Computed values

G0W0 from r2SCAN run on HgAg2GeSeS3 (Pmn2_1, no. 31), start: r²SCAN, carriers: electrons finished: me* (G0W0, lightest direction) = 0.14 m₀, maximum eigenvalue of the G0W0 electron effective mass tensor = 0.14 m₀, assured m*_DOS,e (G₀W₀) = 0.13 m₀, G₀W₀ conduction-band complexity factor = 0.9, assured electron complexity factor (G0W0) = 0.9